DFT results

Hf<sub>3</sub>TaS<sub>2</sub>Te<sub>5</sub>Se (space group Pm, no. 6), -3% biaxial strain in the (010) plane by HSE06+D3(BJ) -> density of states within about 0.4 eV of the Fermi level 0.293 states/eV per atom, energy relative to the unstrained cell 13.91 meV/atom, mean in-plane stress, positive in tension -3.195 GPa